DFT results

formula, symmetry, system, theory, remark, binding energy (positive if they attract) [eV]
Cu, Fm-3m, "B-C pair (interstitial B and interstitial C), 108-site supercell, 1.56 Å apart, sharing 2 host neighbours, B beside 6 Cu, C beside 6 Cu", PBEsol on rescaled r2SCAN geometries, not checked against measurements; the lone B has another site of nearly the same energy, 0.298